Calculated properties

HSE06 on r2SCAN geometries predicts that an O atom (bonded to 3 In; 3.96 Å from the defect) at an O vacancy (charge +2; the missing O was bonded to 4 In; nearest metals In at 2.2 Å, In at 2.2 Å, In at 2.4 Å, In at 2.4 Å and In at 3.0 Å) in indium zinc oxide (amorphous, 5 In per 1 Zn) (remark: such values missed their lab check; a learned potential made the glass) has a ¹⁷O quadrupolar coupling constant C_Q of 6.34 MHz.

rev-vdW-DF2 predicts that Si<sub>2</sub>H<sub>6</sub>* → SiH<sub>3</sub>SiH<sub>2</sub>* + H* on Si-terminated IrSi(011) (b < a < c) with 7.6 Si nm⁻² preadsorbed (simulation cell of 1.57 nm² in the surface plane) (remark: this method missed its lab check on clean surfaces' barriers) has an activation barrier relative to the adsorbed reactant of 0.15 eV, a reverse barrier referenced to the products adsorbed separately of 1.17 eV and a transition-state energy referenced to the vapor-phase reactant of -0.30 eV.

DD-r2SCAN + one-dimensional multiphonon theory with HSE06 coupling predicts that a Ru<sub>Ti</sub> center in rutile (titania) (total magnetization (μB): 2 for q = +2, 3 for q = +1) (remark: depends on the cell's size; the host also self-traps holes; from an extrapolated curve; such values missed their lab check badly, and real capture can be far faster) has a hole capture cross section by direct multiphonon emission at 300 K for the defect in charge state +1 of 1.3e-14 cm².

HISS gives an O vacancy with added H near the interface of orthorhombic Hf0.5Zr0.5O2(100) on amorphous SiO2 (3.0 Å into the orthorhombic Hf0.5Zr0.5O2 from interface 1) (remark: one site in one model; shallow levels aren't counted; the passivant doesn't stay bonded at the defect; a nearby site is lower; a lower state of another sort isn't counted; includes a wider rearrangement of the stack; its depth differs with its charge) a stable charge state (E<sub>F</sub> at VBM of orthorhombic Hf<sub>0.5</sub>Zr<sub>0.5</sub>O<sub>2</sub>) of 3 e and a thermodynamically stable charge state at E<sub>F</sub> = E<sub>CBM</sub> of orthorhombic Hf<sub>0.5</sub>Zr<sub>0.5</sub>O<sub>2</sub> of -1 e.

HISS gives an Ir<sub>Ga</sub> center in gallium(III) phosphide (GaP) (total magnetization (μB): 3 for q = -1, 2 for q = -2) (remark: the spin is unsure; such values missed their lab check) a Franck–Condon energy E<sub>FC</sub> in final charge state -1, from the ground-state geometry of initial charge state -2 of 0.22 eV, a Huang–Rhys factor on the q = -1 potential energy surface, starting from the q = -2 structure of 13, an effective phonon energy ħΩ in charge state -1, along the -1/-2 configuration coordinate of 15 meV, a Franck–Condon energy E<sub>FC</sub> in final charge state -2, from the ground-state geometry of initial charge state -1 of 0.21 eV, a Huang–Rhys factor on the q = -2 potential energy surface, starting from the q = -1 structure of 13 and an effective phonon energy ħΩ in charge state -2, along the -1/-2 configuration coordinate of 15 meV.

DFT-r2SCAN gives a host O atom near the a-SiO<sub>2</sub>/β-Ga<sub>2</sub>O<sub>3</sub>(-201) interface (5.7 Å into the amorphous SiO2 from interface 1, total charge +1, reaction: O-H → H on another O, sought towards the channel's middle) (remark: one path at one site in one model; only H's modes are counted; not checked against measurements) a zero-point energy contribution to the forward reaction barrier for hydrogen (¹H) of -0.128 eV, a zero-point energy of the transition state minus that of the reactant state, with deuterium of -0.091 eV, a ZPE correction to the reverse activation energy (H) of -0.134 eV, a ΔE<sub>ZPE</sub>,rev (D) of -0.095 eV, a ZPE correction to the reaction energy (H) of 0.006 eV and a difference in zero-point energy between products and reactants, with deuterium of 0.004 eV.

BEEF-vdW on rev-vdW-DF2 geometries gives an ordered monolayer of the alkyne C8H6 (R-C≡CH → RCC* + ½ H2, R = phenyl) on bare RuAl(110) (3.19 molecules per nm², 2 per cell) (remark: this kind of calculation missed its lab check; r2SCAN+rVV10's magnetism here may be an artefact; such changes were mostly too negative) a ΔWF upon coating of -0.94 eV.

PBEsol on r2SCAN+rVV10 geometries gives a ferroelectric Pca2_1 Hf<sub>0.5</sub>Zr<sub>0.5</sub>O<sub>2</sub>(001) film sandwiched between Ti-terminated TiN(111) electrodes under short-circuit conditions (8 cation planes thick, ordered alloy, rock-salt TiN strained to fit the film, abrupt single-domain model, polarization counted from cubic fluorite, with 1/2 O removed and 1/2 N added for each outermost cation at its top interface, polarized toward the top interface) (remark: not checked against measurements; the film became distorted at an interface; the reference film became distorted at an interface) a top-interface CBO shift from the stoichiometric-interface value of 0.11 eV.

CCSD(T)//ωB97X-D3(BJ) gives the gas-phase dissociative electron attachment e⁻ + AlCl2(NHtBu) → AlCl(NHtBu) + Cl⁻ (remark: not checked against measurements) a thermochemical threshold E<sub>th</sub>(0 K) of 1.55 eV.

rev-vdW-DF2 gives the band of the antisymmetric deformation of CH3 bonded to Ru (2 modes per cell) at the reacting site after the step Pt(MeCp)Me3 → Pt(MeCp)Me2* + Me* on Ru(0001) with hcp-site O at one-quarter-monolayer coverage in a (2×2) arrangement (lateral cell size 1.0 nm²) (remark: not checked against measurements; the product may have lower forms) an IR intensity per cell with the field normal to the surface of 0.0 km/mol.

DFT-PBEsol gives the band of the Ge-Si stretch of SiH bonded to two Cl and Ge (one mode per cell) at the reacting site after the step SiH2Cl2(g) → SiHCl2* + H* (at the two atoms of one dimer (bare Ge and bare Ge)) on clean Si(001)-2×1 (2.4 nm² cell) (remark: not checked against measurements; the product may have lower forms) an IR intensity per cell with the field normal to the surface of 0.1 km/mol.

r2SCAN+rVV10 predicts that an isolated Cu adatom on Al(111) with 25% Ag in the top layer (remark: the added element's arrangement is assumed) has an energy change on exchange with a surface atom of -0.333 eV.

DFT-r2SCAN predicts that O_i near the a-HfO<sub>2</sub>/a-InGaZn<sub>4</sub>O<sub>7</sub> interface (in amorphous HfO<sub>2</sub>, 2.4 Å away from interface 1, relaxed coordination 3 × Hf + 1 × O in charge state +2 and 4 × Hf in charge state -2) (remark: one site in one model; the glass itself may hold the carrier; the defect moves or rebonds away from this site; the same calculation in HSE06 missed its lab check) has an ε(+2/0) − E<sub>VBM</sub>, a-InGaZn<sub>4</sub>O<sub>7</sub> of 0.23 eV.

DFT-r2SCAN gives an H atom (neighbours In at 2.01 Å (which has 5 O), In at 2.25 Å (4 O), In at 2.28 Å (4 O); nearest O at 2.65 and 2.74 Å) at an O vacancy holding one H (charge 0; as H on metal; the missing O was bonded to 3 In and 1 Zn; nearest metals In at 2.0 Å, In at 2.1 Å, In at 2.4 Å, Zn at 2.5 Å and Zn at 3.5 Å) in amorphous In-Ga-Zn-O (In:Ga:Zn = 2:1:1) (remark: not checked against measurements; a learned potential made the glass; it may ionize in a larger cell; this form is never the stable one in HSE06) a ¹H isotropic hyperfine coupling constant of 171 MHz, a principal value of A(¹H) with the smallest magnitude of 165 MHz, a ¹H hyperfine interaction along the principal axis of second-strongest coupling of 166 MHz and a strongest principal hyperfine coupling to the hydrogen-1 nucleus of 181 MHz.

optB88-vdW//rev-vdW-DF2 gives hfac* + N<sub>2</sub>H<sub>4</sub>* → Hhfac* + NH<sub>2</sub>NH* on Ir(100) (Hhfac: hexafluoroacetylacetone (enol), hfac: hexafluoroacetylacetonate) (remark: not checked against measurements) a reaction energy with each species adsorbed separately of -0.23 eV.

HSE06 ΔSCF predicts that an O atom (bonded to 4 Hf at 2.06 to 2.50 Å; 2.6 Å from the defect's centre; 4.3 Å into the amorphous HfO2 from the interface) at an O vacancy (charge 0; 5.1 Å into the amorphous HfO2 from the interface) in a stack of a-HfO<sub>2</sub>-coated a-Al<sub>2</sub>O<sub>3</sub> (remark: atoms' shifts narrowly missed their lab check; one small model of the interface) has an O 1s binding energy shift with respect to the same atom without the defect of 0.00 eV.